We ran DFT (r2SCAN) on Cr-site Ti in Zr$_{2}$CrZn in P4/mmm, No. 123 (substitution level 1/8) (remark: doubtful) and found that its substitution energy is -2.79 eV.

We ran HSEsol on a (10$\bar{1}$0)-oriented surface of Pd$_{2}$Bi in P$\bar{6}$2m, No. 189 (6.7 Å thick film) (remark: doubtful: it includes the strain energy of another functional's geometry) and found that its surface energy is 1.03 J/m2.

When Pd-site Cd (10-fold site) in ScPdSn in P$\bar{6}$2c, No. 190 (substitution level 1/12) is calculated with DFT (r2SCAN) (remark: doubtful), the density of states within about 0.4 eV of the Fermi level is 0.336 states/eV per atom.

We ran DFT (PBEsol) on the (010) surface of SrCa3Ge2 in Pmc21 (9.0 Å film) and found that its ionization energy is 2.47 eV.

When the (110) surface of Ta2MoMn in P4/mmm (11.0 Å film) is calculated with HSEsol, the work function is 4.77 eV.

We ran DFT (r2SCAN) on B-site C in Sc$_{2}$Ni$_{6}$B in Fm$\bar{3}$m, No. 225 (substitution level 1/4) and found that its lattice constant a is 7.505 Å, its mean distance from the doped site to its 6 nearest neighbours is 1.906 Å and its change in volume per atom is -0.183 %.

When Mg-site Ca in Ba$_{2}$SrMg in P4/mmm, No. 123 (substitution level 1/8) is calculated with SevenNet-l3i5 (machine-learned potential), the substitution energy is 0.22 eV.

We ran hybrid DFT (HSE06) on a (1 0 0)-oriented surface of CaO$_{2}$ in Pna2$_{1}$, No. 33 (10.5 Å thick film) and found that its calculated band gap is 3.88 eV.

When ordered Ga$_{0.625}$Al$_{0.375}$N in Pm, No. 6 is calculated with SCAN0, the calculated widest gap near the Fermi level is 4.859 eV and the calculated gap between filled and empty levels is 4.859 eV.

When Hf$_{3}$RuCu$_{2}$ in P4/mmm, No. 123 is calculated with DFT (r2SCAN), the lattice constant a is 3.224 Å, the lattice constant c is 9.639 Å, the density is 12.65 g/cm³, the mean distance to the nearest neighbour is 2.782 Å and the shortest distance between two atoms is 2.777 Å.

We ran HISS on FeCo$_{2}$B$_{4}$ in Immm, No. 71 (remark: doubtful) and found that its volume is 7.7 Å³/atom.

We ran hybrid DFT (HSE06) on a neutral Mg vacancy in MgScCo$_{4}$B$_{4}$ in P4/mmm, No. 123 (supercell of 40 atoms) and found that its density of states within about 0.4 eV of the Fermi level is 0.234 states/eV per atom.

We ran r2SCAN+D3(BJ) on 3R-WS$_{2}$ in R3m, No. 160 and found that its lattice constant a is 3.171 Å, its lattice constant c is 18.56 Å, its density is 7.645 g/cm³, its mean distance to the nearest neighbour is 2.405 Å and its mean spacing of the layers is 6.185 Å. As measured, it has a = 3.162, c = 18.35 Å (3R) and a density of 7.73 g/cm³ (3R).

We ran mTASK on a neutral Pb-on-Se antisite (site 4 of 4) in MgPb$_{2}$Se$_{3}$ in P$\bar{3}$m1, No. 164 (supercell of 48 atoms) and found that its largest spin moment on one atom is 0.519 μB.

When a neutral Te vacancy in MgTe in Imm2, No. 44 ((110) biaxial strain ε = +0.5%, 32-atom cell, Mg-rich limit) is calculated with DFT (PBEsol), the formation energy is 1.82 eV.

When InGa$_{2}$Te$_{3}$ in C2/m, No. 12 is calculated with HSE06+D3, the lattice constant a is 18.05 Å, the lattice constant b is 4.158 Å, the lattice constant c is 10.85 Å, the density is 5.409 g/cm³, the mean distance to the nearest neighbour is 2.618 Å and the β of the conventional cell is 106.1 °.